formula	symmetry	case	method	result
GeSb2S2Te2	R3m	+3.6% shear strain between [11-20] and [0001]	LDA	lowest optical phonon at the zone centre (negative if imaginary) 32.84 cm⁻¹
BrF2Na	P6_3/mmc, #194	-	PBE0-1/3+SOC	calculated band gap 4.66 eV